Q: What does r2SCAN+U give for Co3TeO6 (R3)?
A: The shear modulus μ is 63.2 GPa, the E-modulus is 169 GPa, the Poisson ratio is 0.33, the theoretical density is 6.15 g/cc, the inverse volume compressibility is 168 GPa and the elastic anisotropy index Aᵁ is 0.36.